Calculated properties

crystal	symmetry	case	theory	ΔE_f [eV/atom]	experimental value
CaF₄Sr	Pnma	-	r2SCAN	-4.2	-
PdSe₂Ta₁₆	I4/mmm	no spin	r2SCAN+rVV10	-0.2	-
RbZnP3O9	R3	-	r2SCAN	-2.3	-
CoPt3Sn2Se12	P2/m	-	r2SCAN+rVV10	-0.4	-
PbRe2O8	P-3m1	-	r2SCANh	-1.7	-
N₄Te₃U₅	P4/mmm	-	PBE	-1.2	-
orthorhombic GeMnNi	Pnma	-	r2SCAN	-0.3	-
LiN₃	C2/m	-	r2SCAN+rVV10	-0.2	formation enthalpy = 10.8 kJ/mol (298 K)